When LaOsSi3 (I4mm, No. 107) is calculated with r2SCAN, the magnetic moment per atom is 0.0 μB/atom.
When bismuth chloride (BiCl3) (P63/m, No. 176) is calculated with r²SCAN+rVV10, the magnetic moment per atom is 0.0 μB/atom.
We ran r2SCAN on ZrTiAl6 (Fm-3m) and found that its magnetic moment per atom is 0.0 μB/atom.
We ran r2SCAN on Li2OsSi (F-43m, No. 216) and found that its magnetic moment per atom is 0.0 μB/atom.
We ran r²SCAN+rVV10 on W2XeS4 (P-6m2) and found that its magnetic moment per atom is 0.0 μB/atom.
When NbBeC (P-6m2, No. 187) is calculated with r2SCAN, the magnetic moment per atom is 0.0 μB/atom.
When Pb(SCN)Cl (Pnma, No. 62) is calculated with r²SCAN+rVV10, the magnetic moment per atom is 0.0 μB/atom.
We ran LDA on La2IrI (R-3m, No. 166) and found that its magnetic moment per atom is 0.0 μB/atom.
When Tl4TiS4 (P-1, No. 2) is calculated with r²SCAN+rVV10, the magnetic moment per atom is 0.0 μB/atom.
When 1T-palladium diselenide is calculated with r²SCAN+rVV10, the magnetic moment per atom is 0.0 μB/atom.
When NaBa(N3)2F (I4/mcm) is calculated with r²SCAN+rVV10, the magnetic moment per atom is 0.0 μB/atom.
We ran r2SCAN on lithium oxide (Li2O) (P63mc, No. 186) and found that its magnetic moment per atom is 0.0 μB/atom.
When sodium yttrium pyrophosphate (NaYP2O7) (P21, No. 4) is calculated with r2SCAN, the magnetic moment per atom is 0.0 μB/atom.
When CsTlWO4 (P-1) is calculated with r2SCAN, the magnetic moment per atom is 0.0 μB/atom.
When KBaLaTi3O9 (Cm, No. 8) is calculated with r2SCAN, the magnetic moment per atom is 0.0 μB/atom.
We ran r²SCAN+rVV10 on Li2ScIn (Fm-3m, No. 225) and found that its magnetic moment per atom is 0.0 μB/atom.
When CdSb2Po2Br4 (P3m1, No. 156) is calculated with HSE06+D3, the magnetic moment per atom is 0.0 μB/atom.
When LaRuCN (Pmmm, No. 47) is calculated with r²SCAN+rVV10, the magnetic moment per atom is 0.0 μB/atom.
When Ba3CaTi4O12 (Pmm2) is calculated with r2SCAN, the magnetic moment per atom is 0.0 μB/atom.
When Th3Ga (Cmcm, No. 63) is calculated with PBE, the magnetic moment per atom is 0.0 μB/atom.
When RaGe3 (P63/mmc) is calculated with r2SCAN, the magnetic moment per atom is 0.0 μB/atom.
We ran PBEsol on NbAl3B8 (P6/mmm) and found that its magnetic moment per atom is 0.0 μB/atom.
When LuMgNiIn4 (P4/mmm, No. 123) is calculated with r2SCAN, the magnetic moment per atom is 0.0 μB/atom.
When silver oxide (Ag2O) (I41/amd, No. 141) is calculated with r2SCAN, the magnetic moment per atom is 0.0 μB/atom.